1. Ba4Ni3O9 in P321, trigonal: r²SCAN+U ρ 6.35 g cm⁻³, E_compound − E_competing phases -6 meV per atom
2. WFeGe in F-43m: rev-vdW-DF2 mean atomic volume 14.7 Å³ per atom
3. TlBi2SbTe2I6 in C2, monoclinic: r²SCAN+rVV10 calculated energy gap 1.50 eV
4. Cr3BN in Cmcm: r2SCAN ρ 6.41 g cm⁻³, E_compound − E_competing phases 196 meV per atom, cohesion energy 4.64 eV/atom, DOS at E_F 0.55 per eV per atom
5. BaYTiN3 in C2/c, monoclinic: HSEsol static k value 29.3
6. Ge8Se7S in P-1: Boltzmann equation in r²SCAN+rVV10 κ_L,max/κ_L,min at room temperature (r2SCAN, BTE) 4.47, lattice thermal conductivity along the least conductive direction at room temperature (BTE, r2SCAN) 1.49 W/m-K, mean fractional phonon linewidth at room temperature from r²SCAN Boltzmann transport calculations 0.90 %, r2SCAN BTE lattice thermal conductivity at room temperature, averaged over x, y and z 3.72 W/m-K
7. HfTaAl6 in I4mm, tetragonal: r2SCAN resistivity–mean free path product 16.3 10⁻¹⁶ Ω m², best-axis ρλ product 13.8 10⁻¹⁶ Ω m², ρλ figure of merit along the least favorable axis 25.6 10⁻¹⁶ Ω m², current spin polarization P (majority minus minority) 0.00 %
8. Cs2LiTaO4 in Pca21: r²SCANh calculated energy gap 5.89 eV